Calculated properties

## AlF3 (bulk) (R-3c), etch reaction AlF3(s) + 2 iPrOH(g) → AlF(OiPr)2(g) + 2 HF(g)
HSE06-D3(BJ)//r²SCAN+rVV10 results
remark: only r2SCAN+rVV10 has a lab check's verdict
overall energy of reaction per atom etched: 4.03 eV

## HfF4(-111) slab, reaction Hf* + 4 F* + 2 SiCl4(g) → Hf vacancy + HfF2Cl2(g) + 2 SiFCl3(g) at a top Hf atom (originally bonded to 6 F), surface unit cell of 1.78 nm²
r²SCAN+rVV10 results
remark: this method missed its lab check on which materials etch
overall energy of reaction per atom etched: 2.24 eV